Hf$_{2}$Co$_{3}$Si$_{4}$ (space group Pbcn) by DFT (r2SCAN) -> ⟨q$_{Bader}$⟩(Hf) 1.60 e, ⟨q$_{Bader}$⟩(Co) -0.78 e, ⟨q$_{Bader}$⟩(Si) -0.21 e
Y$_{8}$GeP$_{3}$Se$_{4}$ (space group R$\bar{3}$m) by DFT (r2SCAN) -> ⟨q$_{Bader}$⟩(Y) 1.79 e, ⟨q$_{Bader}$⟩(Ge) -2.13 e, ⟨q$_{Bader}$⟩(P) -2.03 e, ⟨q$_{Bader}$⟩(Se) -1.51 e
Th2Ni4ZnSi3 (space group P-4m2) by DFT (r2SCAN) -> ⟨q$_{Bader}$⟩(Th) 1.81 e, ⟨q$_{Bader}$⟩(Ni) -0.69 e, ⟨q$_{Bader}$⟩(Zn) 0.02 e, ⟨q$_{Bader}$⟩(Si) -0.30 e
C$_{10}$H$_{10}$AuClN$_{2}$S$_{2}$ (space group C2/c) by r²SCAN+rVV10 -> ⟨q$_{Bader}$⟩(N) -1.38 e, ⟨q$_{Bader}$⟩(H) 0.19 e, ⟨q$_{Bader}$⟩(Au) 0.09 e, ⟨q$_{Bader}$⟩(C) 0.16 e, ⟨q$_{Bader}$⟩(S) -0.09 e, ⟨q$_{Bader}$⟩(Cl) -0.75 e
LaCr4Al8 (space group I4/mmm) by DFT (r2SCAN) -> ⟨q$_{Bader}$⟩(La) 1.31 e, ⟨q$_{Bader}$⟩(Cr) -0.35 e, ⟨q$_{Bader}$⟩(Al) 0.01 e
Sc3Zn3N (space group Fd-3m) by DFT (r2SCAN) -> ⟨q$_{Bader}$⟩(Sc) 1.54 e, ⟨q$_{Bader}$⟩(Zn) -0.81 e, ⟨q$_{Bader}$⟩(N) -2.01 e
Y$_{2}$Al (space group I4/mmm) by DFT (r2SCAN) -> ⟨q$_{Bader}$⟩(Al) -1.69 e
WFeP$_{8}$ (space group P$\bar{3}$1c) by DFT (r2SCAN) -> ⟨q$_{Bader}$⟩(W) 0.97 e, ⟨q$_{Bader}$⟩(Fe) 0.35 e, ⟨q$_{Bader}$⟩(P) -0.16 e